Simulation summary

the reaction CH3Br* → CH3* + Br* on N/Ti-terminated TiN(100)
functional: rev-vdW-DF2
stretched C-Br bond length in the TS geometry (bond breaking): 2.53 angstrom
ν‡ (magnitude of the imaginary frequency, fixed slab): 182 cm^-1
q_ads(TS), net Bader charge: -0.51 e
ZPE(TS) − ZPE(reactant state): -0.12 eV